Calculated properties

RuCoPdNi [Pmmm]
functional: DFT (PBE)
volume: 13 Å³/atom

C-type Lu2Si2O7
functional: optB88-vdW
direction-averaged hole mass m_h (harmonic mean): 2.683 m_e

MgZn3S2Se2 [P3m1], under uniaxial strain of +3% in the [1-100] direction
functional: SevenNet-0 (machine-learned potential)
E_strained − E_unstrained: 4.000 meV atom⁻¹
uniaxial stress (+ tensile, − compressive): 1.892 GPa

Y2GeSnO7 [Cm], biaxial ε_∥ = -2.25%, (010) plane
functional: DFT (PBE)
remark: doubtful
direction-averaged hole mass m_h (harmonic mean): 2.366 m_e

Ba2LaNbO6 [C2/m], -2.4% biaxial strain parallel to (010), zero out-of-plane strain
functional: AM05
direction-averaged hole mass m_h (harmonic mean): 1.397 m_e

FeNbO4 [Cmmm], magnetic moments reversed on every other (010) plane
functional: LAK
remark: doubtful: it includes the strain energy of another functional's geometry
energy difference E − E(FM start): -7.33 meV per Fe atom

half-Heusler ErNiBi [F-43m]
functional: DFT-LDA
density of states within about 0.2 eV of the Fermi energy: 5.771 states/eV per atom
Fermi-surface average of v_F: 0.320 10⁵ m/s
spin polarisation of the electronic states near the Fermi level: -96.86 %
largest single-site spin moment (m_max): 2.660 μ_B

GeSi2O6 [C222], under 9 GPa
functional: DFT-LDA
computed min. direct gap: 4.503 eV

W2S3Se, sheet
functional: PBE0@PBE
computed min. direct gap: 3.019 eV

tetragonal BaTiO3, biaxial ε_∥ = +2%, (001) plane
functional: DFT (PBEsol)
E_strained − E_unstrained: 8.978 meV atom⁻¹
mean in-plane stress σ_∥ (positive = tensile): 5.785 GPa

NaZnAs [P4/nmm], +2.25% biaxial strain parallel to (001), zero out-of-plane strain
functional: DFT (PBEsol)
minimum optical phonon frequency ω_min at the Γ point (imaginary modes negative): 47.61 cm-1

SnO [Cmce]
functional: SevenNet-0 (machine-learned potential)
remark: doubtful: it includes the strain energy of another functional's geometry
E_f: -1.2 eV/atom
experiment: SnO (P4/nmm): formation enthalpy -280.3 kJ/mol (298 K)